{"compound": "hydroxylated m-HfO2(001) slab with 7.6 bridge-bonded OH per nm² of surface", "system": "N atom (in C12H29N3Ta; bonded to 2 C and Ta) of the adsorbed product of the step O-H* + Ta(NtBu)(NEt2)3 → O-Ta(NtBu)(NEt2)2* + HNEt2, surface coverage 0.95 nm⁻²", "method": "r2SCAN+rVV10", "remark": "the product may have lower forms", "shortest N–C bond length [Å]": 1.46, "maximum bond distance r_max(N–C) [Å]": 1.47, "N–Ta bond length [Å]": 2.01, "height along the surface normal, measured from the adsorbate-free slab's topmost heavy atom [Å]": 2.6}
{"compound": "bare β-Si3N4(0001)", "system": "N atom (in C6H18N3Si; bonded to 2 C and Si) of reacted SiH(NMe2)3 (split into C6H18N3Si (on N and Si) and H (on N)), coverage 0.67 per nm²", "method": "r2SCAN+rVV10", "remark": "the surface is metastable, as it has a lower form; other products may be lower", "shortest N–C bond length [Å]": 1.46, "maximum bond distance r_max(N–C) [Å]": 1.47, "N–Si bond length [Å]": 1.76, "height along the surface normal, measured from the adsorbate-free slab's topmost heavy atom [Å]": 1.9}